DFT results

BiSb3Se2Te4 [R3m] / vdW-DF-cx (remark: doubtful: it includes the strain energy of another functional's geometry) / energy of formation -0.2 eV per atom